Computed values

Crystal  Space group  Functional  Hole effective mass m_h* at 3° from the (100) normal [m0]  b-axis hole mass m_h,b [m0]  Effective mass of holes at 3° to the c-axis [m0]
BaSe2O5  C2/c, #15  r²SCAN+rVV10  0.68  2.7  7.8